Simulation summary

Within DFT-PBEsol, neutral antisite Mg on the In sublattice in SrMg5In2 (space group Immm) (periodic cell with 24 atoms) (remark: doubtful: it relaxed to a cell whose proportions differ from the given one's by over 8%) is found to have a density of states N(E) averaged over approximately EF ± 0.4 eV of 0.405 states/eV per atom.

Neutral antisite Sc on the Hf sublattice in ScHf3N2 (space group P-3m1) (periodic cell with 36 atoms) was studied in hybrid DFT (HSE06), where its density of states N(E) averaged over approximately EF ± 0.4 eV equals 0.516 states/eV per atom.

Within DFT-PBEsol, Pd7Ag (space group Fm-3m) is found to have a density of states N(E) averaged over approximately EF ± 0.4 eV of 1.366 states/eV per atom.

Within MS2, the neutral H interstitial in SrIrSi (space group P4/nmm) (periodic cell with 24 atoms) is found to have a density of states N(E) averaged over approximately EF ± 0.4 eV of 0.430 states/eV per atom.

Within OFR2, a neutral missing Pt atom (site 4 of 4) in Ti2Pt9In (space group P4/mmm) (periodic cell with 24 atoms) is found to have a density of states N(E) averaged over approximately EF ± 0.4 eV of 0.434 states/eV per atom.

Substitutional N on the C site (site 2 of 2) in Ti5Al2C3 (space group R-3m) (16.7% N doping) was studied in optB86b-vdW, where its density of states N(E) averaged over approximately EF ± 0.4 eV equals 0.378 states/eV per atom.

Au4In3Sn3 (space group P3m1) was studied in rev-vdW-DF2, where its density of states N(E) averaged over approximately EF ± 0.4 eV equals 0.342 states/eV per atom.

Within vdW-DF-cx, Sc3Cu2Ga3 (space group Cmcm) is found to have a density of states N(E) averaged over approximately EF ± 0.4 eV of 0.659 states/eV per atom.

Within r2SCAN+SOC, substitutional Ta on the Ti site (14-fold site) in Ti2Ni2Cu2InAl (space group P-4m2) (substituted fraction x = 1/8) is found to have a density of states N(E) averaged over approximately EF ± 0.4 eV of 0.439 states/eV per atom.

A neutral missing Al atom (next to 3 Ag and 9 Al) in Ag3Al5 (space group P2/m) (periodic cell with 32 atoms) was studied in r2SCAN+SOC, where its density of states N(E) averaged over approximately EF ± 0.4 eV equals 0.310 states/eV per atom.

Within BEEF-vdW, Ce substituting for Mo (site 1 of 2) in MoN (space group P63/mmc) (1 in 16) is found to have a density of states N(E) averaged over approximately EF ± 0.4 eV of 0.428 states/eV per atom.

Within DFT-PBEsol, neutral antisite Rh on the Al sublattice in Hf3Rh2PdAl3 (space group P31m) (periodic cell with 27 atoms) is found to have a density of states N(E) averaged over approximately EF ± 0.4 eV of 0.573 states/eV per atom.

Experiment gives Fe5Ge3 (B8_2, P63/mmc) an ordered moment of 1.9 μB (for Fe, 0 K, 2d site). Fe5Ge3 (space group Im-3m) was studied in hybrid DFT (HSE06), where its density of states N(E) averaged over approximately EF ± 0.4 eV equals 0.477 states/eV per atom, its spin polarization around the Fermi energy equals -56.34 % and its largest on-site spin moment equals 3.041 Bohr magnetons.

A neutral Al vacancy in SrMgIn2Al (space group I-4m2) (25-atom cell) was studied in r2SCAN+SOC, where its density of states N(E) averaged over approximately EF ± 0.4 eV equals 0.370 states/eV per atom.

Within r2SCAN+SOC, a neutral missing Ga atom in BaZn3Ga4 (space group P4/mmm) (periodic cell with 32 atoms) is found to have a density of states N(E) averaged over approximately EF ± 0.4 eV of 0.400 states/eV per atom.

A sheet of CoPtSe4 was studied in rev-vdW-DF2, where its density of states N(E) averaged over approximately EF ± 0.4 eV equals 0.798 states/eV per atom.

Substitutional Au on the Cu site (site 2 of 2) in YbCu2 (space group P6_3/mmc) (12.5% Au doping) was studied in WC (remark: doubtful: the average over energy may be far from the value at the Fermi level itself, and can even change the other way), where its density of states N(E) averaged over approximately EF ± 0.4 eV equals 3.079 states/eV per atom.

Within DFT (r2SCAN), Sr2ScPd7P3 (space group I-4m2) is found to have a density of states N(E) averaged over approximately EF ± 0.4 eV of 0.390 states/eV per atom.

The neutral O interstitial in AuCu2Sn3 (space group P-3m1) (periodic cell with 36 atoms) was studied in r2SCAN+D3(BJ)-ATM, where its density of states N(E) averaged over approximately EF ± 0.4 eV equals 0.322 states/eV per atom.

Substitutional K on the Ti site (15-fold site) in Ti5Sn3 (space group P6_3/mcm) (substituted fraction x = 1/20) was studied in DFT-PBEsol, where its density of states N(E) averaged over approximately EF ± 0.4 eV equals 0.912 states/eV per atom.

Mn substituting for Co in RhCoZnSn (space group F-43m) (25% Mn) was studied in DFT-PBEsol (remark: doubtful), where its density of states N(E) averaged over approximately EF ± 0.4 eV equals 0.574 states/eV per atom, its total spin moment ms of the cell equals 0.009 Bohr magnetons, its largest on-site spin moment equals 2.641 Bohr magnetons and its spin polarization around the Fermi energy equals -22.99 %.

Sr4Al2Ge2BiAs (space group Pm) was studied in WC, where its density of states N(E) averaged over approximately EF ± 0.4 eV equals 0.229 states/eV per atom.

Substitutional Ga on the B site in orthorhombic RuB2 (6.25% Ga doping) was studied in DFT (r2SCAN), where its density of states N(E) averaged over approximately EF ± 0.4 eV equals 0.247 states/eV per atom.

Substitutional Br on the S site (site 1 of 2) in Zr6B2CS3 (space group P-1) (substituted fraction x = 1/9) was studied in DFT (r2SCAN), where its density of states N(E) averaged over approximately EF ± 0.4 eV equals 0.315 states/eV per atom.

Zr2Ta2WC5 (space group Cm) was studied in DFT (r2SCAN), where its density of states N(E) averaged over approximately EF ± 0.4 eV equals 0.282 states/eV per atom.

A neutral Cu vacancy (4-fold site) in MgCu2O4 (space group Imma) (28-atom cell) was studied in DFT (LDA), where its density of states N(E) averaged over approximately EF ± 0.4 eV equals 0.736 states/eV per atom, its spin polarization around the Fermi energy equals -2.65 %, its total spin moment ms of the cell equals 1.432 Bohr magnetons and its largest on-site spin moment equals 0.467 Bohr magnetons.

Within BEEF-vdW, neutral antisite Mg on the Sr sublattice in SrMg4Zn (space group Pmma) (periodic cell with 48 atoms) is found to have a density of states N(E) averaged over approximately EF ± 0.4 eV of 0.482 states/eV per atom.

Substitutional Cd on the Ga site in Sc2RhGa3 (space group P6_3/mmc) (substituted fraction x = 1/18) was studied in r2SCAN+D3(BJ) (remark: doubtful: the average over energy may be far from the value at the Fermi level itself, and can even change the other way), where its density of states N(E) averaged over approximately EF ± 0.4 eV equals 0.491 states/eV per atom.

Mg5Sc4 (space group I4/mmm) was studied in OFR2, where its density of states N(E) averaged over approximately EF ± 0.4 eV equals 0.971 states/eV per atom.

GeS (space group Amm2) was studied in v2-sregTM, where its density of states N(E) averaged over approximately EF ± 0.4 eV equals 0.068 states/eV per atom.

MoAs (space group P3m1) was studied in r2SCAN+SOC, where its density of states N(E) averaged over approximately EF ± 0.4 eV equals 0.453 states/eV per atom.

Within hybrid DFT (HSE06), substitutional Ga on the Al site in Nb6WAl (space group Pm-3) (substituted fraction x = 1/4) is found to have a density of states N(E) averaged over approximately EF ± 0.4 eV of 0.620 states/eV per atom.